Computed values

tetragonal Hf$_3$Ti$_3$Fe$_4$Ni$_2$ (I4/mmm) was studied in DFT-LDA (remark: doubtful: it includes the strain energy of another functional's geometry), where its mixing enthalpy with respect to P4/mmm Hf$_3$Fe$_2$Ni and P4/mmm Ti$_3$Fe$_2$Ni equals 28.71 meV per atom.